{"compound": "thermal ALD of Ir on Ir(100) from IrF6, then B2H6", "system": "doses: 10 Pa for 2 s then 100 Pa for 10 s, with 5 s purges", "method": "a mean-field microkinetic model on r2SCAN+rVV10//rev-vdW-DF2 (worse than guessing on published processes)", "remark": "this model missed its lab check; saturation is unsure, as dense layers rebuild the surface; self-limited growth", "net Ir deposition per ALD cycle at 400 °C [atoms/nm²]": 1.6}
{"compound": "aqueous-phase oxidative attack of H₂O₂ on the Ge–Ge bond of a Ge(OH)₂F-GeH₃ cluster representing germanium", "system": "3 additional explicit water molecules, 1 M etchant, stepwise oxidation", "method": "ωB97M-V/C-PCM//B3LYP-D4", "remark": "this method missed its lab check", "Gibbs free energy of the reactant complex relative to the separated reactants at 25 °C [kJ/mol]": 21.1, "Gibbs free energy of the intermediate (adduct) relative to the separated reactants at 25 °C [kJ/mol]": 39.0, "ΔG(25 °C) for separated reactants → TS2 (Ge–Ge and O–O cleavage with Ge–O formation and H transfer) [kJ/mol]": 105.1, "free energy of the product complex with respect to the isolated reactants at 25 °C [kJ/mol]": -344.3}
{"compound": "4H-SiC", "system": "Si on the C site complexed with Ti substituting for Si, 4H host, defect with charge 0 and trigonal C3v symmetry", "method": "HSE06 at r2SCAN's lattice", "mean separation of the defect's silicon atom from 3 neighbouring silicon atoms [Å]": 2.177}
{"compound": "low-density amorphous InGaZnO₄ (5.24 g/cm³)", "system": "O atom (neighbours Zn at 1.97 Å (which has 4 O), In at 2.14 Å (3 O), In at 2.19 Å (6 O), In at 2.25 Å (5 O); 2.92 Å from the defect) at an O vacancy holding one H (charge 0; as H on metal; the missing O was bonded to 2 In and 2 Zn; nearest metals Zn at 1.8 Å, Zn at 2.0 Å, Ga at 3.3 Å, In at 3.3 Å and In at 3.4 Å)", "method": "LAK on r2SCAN geometries", "remark": "a learned potential made the glass; it may ionize in a larger cell; this form is never the stable one in HSE06", "integrated s spin density within the atom's PAW sphere [electrons]": 0.011, "on-site p spin magnetisation within the PAW radius [electrons]": 0.091}
{"compound": "orthorhombic antipolar HfO₂ (space group No. 61, Pbca) containing strontium on 3.12% of its cation sites and charge-balancing oxygen vacancies on 1.56% of its O sites", "system": "epitaxial constraint: polar phase (001), biaxial strain +2%, orientation of lowest energy for this phase, 1 SQS, Hf₃₁SrO₆₃", "method": "r2SCAN+rVV10", "remark": "not checked against measurements", "pseudocubic lattice parameter, shortest axis [Å]": 4.932, "intermediate edge length of the pseudocubic cell [Å]": 5.123, "max(apc, bpc, cpc) [Å]": 5.348}
{"compound": "the reaction CH3OH* → CH3O* + H* on Ru(0001) precovered with 11.8 O per nm²", "system": "1.02 nm² cell", "method": "optB88-vdW//rev-vdW-DF2", "remark": "not checked against measurements", "reaction energy for separately adsorbed reactants and products [eV]": 0.50}
{"compound": "wurtzite AlN", "space_group": "P63mc", "system": "Ge on Al's site next to a vacancy of Al, charge -1, spin 1/2, about Cs symmetry, nucleus: Al with 4 N at 1.89 to 1.91 Å, 2.79 Å from the atom with the most spin", "method": "r2SCAN on HSE06 geometries", "remark": "the isotropic part lacks core polarization", "a_iso(²⁷Al) [MHz]": 2.96, "²⁷Al dipolar hyperfine coupling b (A∥ = a_iso + 2b) [MHz]": 0.32}
{"compound": "BeO", "space_group": "No. 186", "system": "B4 structure, fully relaxed (pure) shear in the (101̄0)[1̄21̄0] system", "method": "PBEsol", "shear stress (true) at 21% applied shear strain [GPa]": 24.6, "shear stress (true) at 24.5% applied shear strain [GPa]": 26.1, "shear stress (true) at 28% applied shear strain [GPa]": 26.7, "shear stress (true) at 31.5% applied shear strain [GPa]": 26.5, "shear stress (true) at 35% applied shear strain [GPa]": 25.2}
{"compound": "alpha-Al₂O₃", "space_group": "No. 167", "system": "Mg substituting for Al complexed with an Al vacancy, lowest-energy configuration for each charge state", "method": "DD-r2SCAN", "remark": "the pair may not be bound; the supercell may bias an open shell's anisotropy; not checked against measurements", "dΔE_f/dε for (001) in-plane biaxial strain (positive in tension), q = -2, εF = 0 at the VBM [meV/%]": -353, "strain sensitivity of the defect formation energy under [100] uniaxial tensile stress, signed minimum over orientations (q = -2, Fermi level at VBM) [meV/%]": -148, "max ∂E_form/∂ε for [100] uniaxial stress, tension positive, maximum taken over orientations, charge state q = -2, εF = VBM [meV/%]": -106}
{"compound": "SiO₂ on (11̄00) 4H-SiC", "system": "O atom (bonded to 3 Si at 1.83 to 1.85 Å; 4.0 Å from the defect's centre; 1.3 Å into the 4H-SiC from the interface) at interstitial C (charge +2; 1.6 Å into the amorphous SiO2 from the interface) in a stack", "method": "HSE06 ΔSCF", "remark": "atoms' shifts narrowly missed their lab check; one small model of the interface; includes a wider rearrangement of the stack; atoms move off their sites", "O 1s binding energy shift with respect to the same atom without the defect [eV]": 2.52}
{"compound": "pristine (111) facet of Rh", "system": "ordered monolayer of the phosphonic acid C18H39O3P (R-PO(OH)2 → RPO3H* + ½ H2, R = octadecyl), Γ = 3.22 molecules nm⁻², 1/cell", "method": "rev-vdW-DF2", "remark": "not checked against measurements", "per-molecule reaction energy ΔEr (from the uncoated surface and gaseous reactant, ΔEr < 0 favorable) [eV]": -2.80, "grafting energy per unit area from the vapour onto the ungrafted surface (negative = favourable) [eV/nm²]": -9.0, "bare-surface work function Φ0 [eV]": 5.46}
{"compound": "non-crystalline In–Ga–Zn oxide with [In]:[Ga]:[Zn] = 5:1:3", "system": "O atom (bonded to 3 In; 3.20 Å from the defect) at interstitial H (charge +1; as a hydroxyl; nearest metals In at 2.6 Å, In at 2.6 Å, In at 2.7 Å, In at 2.7 Å and In at 2.8 Å)", "method": "HSE06 on r2SCAN geometries", "remark": "such values missed their lab check; a learned potential made the glass", "¹⁷O QCC (C_Q) [MHz]": 5.46}